Computed values

DD-r2SCANH run on HgZnSSe (space group Pm) finished: theoretical widest gap near the Fermi level = 1.147 eV, theoretical gap between filled and empty levels = 1.147 eV
HSEsol run on Ni3Au2In2(0001) surface (space group R-3m), 20.0 Å film finished: work function = 4.6 eV
r2SCAN+D3(BJ) run on SrOs2O6 (space group P-31m), (10-11) surface, 3.4 Å film finished: electron affinity = 4.3 eV
r²SCAN run on Ga5As3Sb2 (space group Cm), neutral Sb vacancy, 30-atom cell (remark: doubtful: the moment doesn't fit the electron count, so bands are partly filled on this k-mesh) finished: net spin moment of the cell = 0.889 μB, largest spin moment on one atom = 0.180 μB
r²SCAN run on Ir2BiO6 (space group P-31m) (remark: not the ground state) finished: volume = 13 Å³ per atom
PET-OMat-S (machine-learned potential) run on CoNi2Sn4 (space group R-3m) finished: shear modulus (Hill average) = 40.86 GPa, Young's modulus (Hill average) = 107.5 GPa, elastic constant C11 = 138.6 GPa, elastic constant C12 = 81.70 GPa, elastic constant C13 = 71.28 GPa, elastic constant C33 = 146.6 GPa
PET-OMat-S (machine-learned potential) run on Ba2CoNiGa4 (space group P-1) finished: transverse speed of sound in a polycrystal = 1.902 km/s, elastic Debye temperature = 224.2 K
HSE06 run on Cu2HfS3 (space group P21/m), (010) surface, 7.3 Å film finished: surface energy = 0.4 J/m²
r²SCAN run on CaMg8Al4 (space group C2/m) finished: lattice constant a = 11.44 Å, lattice constant b = 9.966 Å, lattice constant c = 5.623 Å
PBEsol run on EuHg(110) surface (space group Pm-3m), 5.4 Å film finished: net magnetic moment = 3.6 μB per atom
r²SCAN run on Hf3Zr2C3N2 (space group Cm), P_C (site 3 of 3), 1 in 9 finished: density of states within about 0.4 eV of the Fermi level = 0.227 states/eV per atom
AM05 run on A15 Nb3Pt (space group Pm-3n), W substituting for Nb, 1 in 24 finished: density of states within about 0.4 eV of the Fermi level = 1.098 states/eV per atom
SevenNet-l3i5+D3(BJ) (machine-learned potential) run on Sc4HfTiO10 (space group Amm2) finished: bulk modulus = 166 GPa
HISS run on AuIn2 (space group Fm-3m), Mg substituting for Au, 1 in 8 finished: density of states within about 0.4 eV of the Fermi level = 0.297 states/eV per atom
r²SCAN run on HfZr3Ta4Nb4 (space group Cm) finished: formation energy = 0.1 eV per atom
GAM run on Ca2Ir4Ga3Al (space group P-4m2) finished: density of states within about 0.4 eV of the Fermi level = 0.410 states/eV per atom
LDA run on α-RuP4(010) surface (space group P21/c), 4.7 Å film finished: electron affinity = 5.2 eV
r²SCAN run on Li2SrSnSe4(100) surface (space group I-42m), 3.5 Å film finished: electron affinity = 3.8 eV
PBEsol run on TiPdSi2 (space group P4/mmm), Ga substituting for Pd, 12.5% Ga finished: lattice constant c = 3.546 Å, mean distance from the doped site to its 12 nearest neighbours = 2.728 Å, change in volume per atom = 0.603 %
r²SCAN run on Pd4Zn2GaSn (space group P4/mmm), Ni_Zn (14-fold site), 1 in 8 finished: lattice constant a = 4.246 Å, lattice constant c = 6.639 Å, mean distance from the doped site to its 14 nearest neighbours = 2.907 Å, change in volume per atom = -0.605 %
PBEsol run on stannite Cu2CdSiTe4 (space group I-42m), Cl substituting for Te, 1 in 16 finished: net spin moment of the cell = 1 μB, largest spin moment on one atom = 0.236 μB
BEEF-vdW run on Cd2ZnS2Te(010) surface (space group Cm), 8.3 Å film finished: ionization potential = 5.9 eV
WC run on CaCrNiAs2 (space group I-4m2) finished: density of states within about 0.4 eV of the Fermi level = 0.539 states/eV per atom, spin polarisation near the Fermi level = 46.20 %, largest spin moment on one atom = 2.476 μB
PET-MAD-S 1.6 (machine-learned potential) run on Ga2Al2AsSb3(010) surface (space group Cm), 6.4 Å film finished: surface energy = 0.7 J/m²
PET-OMAD-S+D3(BJ) (machine-learned potential) run on ZnCN2 (space group I-42d), (110) surface, 15.5 Å film finished: surface energy = 0.5 J/m²
r²SCAN run on antiperovskite Sr3SnO (space group Pm-3m) finished: shear modulus (Hill average) = 40.05 GPa, Young's modulus (Hill average) = 94.40 GPa, Poisson's ratio (Hill average) = 0.179, longitudinal speed of sound in a polycrystal = 4.605 km/s, transverse speed of sound in a polycrystal = 2.880 km/s, elastic Debye temperature = 313.5 K
r²SCAN run on ScTiSnN (space group P63mc), (11-20) surface, 7.9 Å film finished: work function = 3.4 eV
SevenNet-l3i5 (machine-learned potential) run on Mn4Fe2Pd2Co3Ni (space group I4mm) (remark: doubtful: it relaxed to a cell whose proportions differ from the given one's by over 8%) finished: volume = 13 Å³ per atom
WC run on MgLa2ZrO6 (space group P21/c) (remark: doubtful: it includes the strain energy of another functional's geometry) finished: formation energy = -3.5 eV per atom
HISS run on Zr2CoNiSb2(110) surface (space group I-42d), 6.4 Å film finished: density of states within about 0.2 eV of the Fermi level = 0.338 states/eV per atom
HSEsol run on KSmF4 (space group Pnma) finished: largest spin moment on one atom = 4.891 μB
PBEsol run on Zr4PtCu (space group P2/m) finished: volume = 19 Å³ per atom